First-principles data

The reaction O-GaMe2* + H2O → O-GaMe(OH)* + CH4 (co-reactant's ligand exchange; following O-H* + GaMe3 → O-GaMe2* + CH4; the grafted Ga is bonded to one O and one OH of the surface) on rutile SnO₂(110), hydroxylated with 4.7 terminal OH/nm² and 4.7 bridging OH/nm² (1.29 nm² surface cell) was studied in r2SCAN+rVV10 (remark: this method missed its lab check on barriers; sensitive to the slab's thickness), where its activation energy with respect to the adsorbed reactant equals 1.28 eV, its apparent barrier referenced to separated reactants equals 0.46 eV and its reverse barrier from an intermediate equals 2.07 eV.
Within transition-state theory on HSE06-D3(BJ)//r2SCAN+rVV10, the reaction PH3(g) → PH2* + H* (dissociative adsorption) at the two atoms of one dimer (bare Ge and bare Ge) on otherwise Cl-covered Ge(001) with a (2×1) reconstruction (2.56 nm² surface cell) (remark: r2SCAN+rVV10 missed its lab check on barriers) is found to have a lg(k/s⁻¹), adsorbed state → TS, at 300 °C of 3.1, a lg(k/s⁻¹), adsorbed state → TS, at 400 °C of 4.5 and a lg(k/s⁻¹), adsorbed state → TS, at 500 °C of 5.5.
Within scalar-relativistic r2SCAN, a pair of neutral Ca and Br atoms in vacuum (in the lowest electronic state located) is found to have a HOMO energy at 1.2 Å of -2.89 eV, a HOMO energy at 1.3 Å of -3.34 eV, a HOMO energy at 1.4 Å of -3.25 eV, a HOMO energy at 1.5 Å of -3.22 eV, a HOMO energy at 1.6 Å of -3.12 eV and a HOMO energy at 1.8 Å of -3.18 eV.
gaseous AlH2(iBu)⁺ (doublet, cation of: dihydrido(isobutyl)aluminium) was studied in ωB97X-D3(BJ), where its Hirshfeld charge of the aluminum atom equals 0.61 e, its Hirshfeld charge q per single-atom H ligand on the central Al equals -0.10 e, its Hirshfeld charge on the isobutyl ligand equals 0.59 e, its net Hirshfeld spin population at the Al site equals 0.15, its Hirshfeld N_α − N_β for each terminal H on the central Al equals 0.03 and its Hirshfeld spin population on the isobutyl ligand equals 0.78.